Simulation summary

crystal, symmetry, system, method, remark, result
RuAl, "Pm-3m, #221", "vanadium diffusing by the vacancy mechanism, substitutional on the Al site, paired with an Al vacancy, chemical potentials limited by the elemental phases or spontaneous vacancy formation, competing compounds neglected", r²SCAN, "this method missed its lab check; a lower, disordered structure isn't counted; a lower path may be missing; the vacancy wasn't relaxed in its final electronic state; diffusion in real samples may be far faster", activation energy of diffusion with equilibrium vacancies (Ru-rich) 6.07 eV; activation energy of diffusion with equilibrium vacancies (Al-rich) 7.49 eV
subsurface interstitial F under the Mo/Si-terminated tetragonal MoSi2(110) surface, -, "1.9 F atoms/nm², most stable site 2.15 to 4.3 Å deep", RPBE on rescaled rev-vdW-DF2 geometries, "the same calculation in rev-vdW-DF2 missed its lab check on pure metals; metastable, as a structure with a displaced host atom lies over 1 eV lower", "absorption energy (F taken from gaseous HF minus ½ H2, negative if exothermic) 4.95 eV; energy relative to F on the surface 5.76 eV"